{"compound": "Mo₆InSi", "space_group": "P4/mmm", "system": "lattice fixed to that of Mo₆AlSi", "method": "MS0", "calculated energy gap [eV]": 0.00}
{"compound": "Cu₃AgAl₄O₈", "space_group": "R3̄m", "method": "DD-RSH-CAM", "calculated energy gap [eV]": 4.22}
{"compound": "Co2ScO6", "space_group": "P-31m", "system": "on the lattice of Co2BiO6", "method": "DFT (PBEsol)", "calculated energy gap [eV]": 0.00}
{"compound": "Ni2BC", "space_group": "P-1", "method": "hybrid DFT (HSE06)", "calculated energy gap [eV]": 0.00}
{"compound": "UO₂Br", "space_group": "Cmcm", "system": "+1.6% [100] uniaxial strain", "method": "rVV10", "remark": "doubtful: the gap is so narrow that the bands may be crossed or inverted", "calculated energy gap [eV]": 0.05}
{"compound": "RhSbS", "space_group": "Pmn2₁", "system": "-0.75% [100] uniaxial strain", "method": "hybrid DFT (HSE06)", "calculated energy gap [eV]": 0.55}
{"compound": "ordered Mg₀.₇₅Zn₀.₂₅S₀.₂₅Te₀.₂₅Se₀.₅", "space_group": "Amm2", "system": "lattice fixed to that of Cd₃ZnSTeSe₂", "method": "hybrid DFT (HSE06)", "calculated energy gap [eV]": 1.73}
{"compound": "NaAlS₂", "space_group": "P3̄m1", "method": "DFT (PBEsol)", "calculated energy gap [eV]": 2.63}
{"compound": "Y₂TaN₃O", "space_group": "Immm", "system": "5 GPa", "method": "hybrid DFT (HSE06)", "calculated energy gap [eV]": 1.16}
{"compound": "silicon tetrahydride (SiH₄)", "space_group": "C2/c", "system": "2 GPa", "method": "HSE06+D3(BJ)", "calculated energy gap [eV]": 6.28}
{"compound": "NiCu₂Al₃", "space_group": "P4/mmm", "system": "lattice fixed to that of AuCu₂Al₃", "method": "DFT (PBEsol)", "calculated energy gap [eV]": 0.00}
{"compound": "Hf₂NbS₃Te₃", "space_group": "P3m1", "system": "-1% (0001) biaxial strain", "method": "EV93", "calculated energy gap [eV]": 0.00}
{"compound": "Sr₃MoO₆", "space_group": "C2/m", "system": "-2.25% [010] uniaxial strain", "method": "evGW0@r2SCAN", "calculated energy gap [eV]": 4.22}
{"compound": "ordered TiCl₁.₅Br₁.₅", "space_group": "Amm2", "system": "+3% (010) biaxial strain", "method": "HSE06+D3(BJ)", "calculated energy gap [eV]": 1.64}
{"compound": "C₁₂H₄I₄O₂S₄", "space_group": "P1̄", "system": "-1% (100) biaxial strain", "method": "rev-vdW-DF2", "calculated energy gap [eV]": 0.00}
{"compound": "PbS", "space_group": "Amm2", "expt.": "PbS (phase not stated): band gap 0.41 eV (bulk value)", "method": "hybrid DFT (HSE06)", "calculated energy gap [eV]": 0.36}
{"compound": "In₄GaAlAs₆", "space_group": "Cm", "system": "-0.8% (001) biaxial strain", "method": "DFT (r2SCAN)", "calculated energy gap [eV]": 0.48}
{"compound": "TiRuAl₂", "space_group": "F4̄3m", "method": "GW (G₀W₀@HSE06)", "calculated energy gap [eV]": 0.66}
{"compound": "C4H2N2Te4", "space_group": "P21/c", "system": "at 4.5 GPa", "method": "HSE12s", "calculated energy gap [eV]": 0.00}
{"compound": "Ba₂FeZnN", "space_group": "P4/mmm", "method": "SCAN+rVV10", "remark": "not the ground state; doubtful", "calculated energy gap [eV]": 0.00}
{"compound": "In₅Te₆", "space_group": "C2/m", "system": "-1.5% (010) biaxial strain", "method": "DFT (PBEsol)", "calculated energy gap [eV]": 0.00}
{"compound": "GaBN2", "space_group": "P-6m2", "system": "at 1 GPa", "method": "GW (G₀W₀@r2SCAN)", "calculated energy gap [eV]": 2.80}
{"compound": "β-MoGe2", "space_group": "I4/mmm", "expt.": "MoGe2 (phase not stated): band gap 0 eV (metallic, no gap)", "method": "OFR2", "calculated energy gap [eV]": 0.00}
{"compound": "ordered Sr₂Zn₀.₅Cd₀.₅Si₂OS₆", "space_group": "P4̄", "system": "+2% [100] uniaxial strain", "method": "hybrid DFT (HSE06)", "calculated energy gap [eV]": 4.29}
{"compound": "ordered CuSn₀.₅Ge₀.₅S₃", "space_group": "R3", "method": "HSE12s", "calculated energy gap [eV]": 0.00}
{"compound": "C₁₀H₁₀F₆ClN₂P", "space_group": "C2/m", "system": "+1.5% shear deformation between [100] and [010]", "method": "HSE06+D3", "remark": "doubtful: the differences between the cells may be largely numerical noise or rounding", "calculated energy gap [eV]": 5.47}
{"compound": "NiAl4", "space_group": "I4/m", "system": "-2.4% biaxial strain in the (001) plane", "method": "DFT (PBEsol)", "calculated energy gap [eV]": 0.00}
{"compound": "Hf₃SSeTe₄", "space_group": "P3m1", "system": "+0.8% (0001) biaxial strain", "method": "mTASK", "calculated energy gap [eV]": 0.00}
{"compound": "Au₆In₂Bi", "space_group": "C2/m", "method": "DFT (PBEsol)", "calculated energy gap [eV]": 0.00}
{"compound": "In₂Al₂NAs₃", "space_group": "P3m1", "system": "lattice fixed to that of In₂Ga₂NAs₃", "method": "vdW-DF-C09", "calculated energy gap [eV]": 0.00}
{"compound": "ordered Ba₀.₇₅Ca₀.₂₅S", "space_group": "P4/mmm", "system": "lattice fixed to that of Ba₃CaSe₄", "method": "DFT (PBEsol)", "calculated energy gap [eV]": 2.15}
{"compound": "ordered MgSe₀.₅S₀.₅", "space_group": "Pmc2₁", "method": "evGW0@r2SCAN", "calculated energy gap [eV]": 5.00}